First-principles data

When YZrSb [P4/nmm] is calculated with OFR2, the energy of formation is -0.92 eV per atom.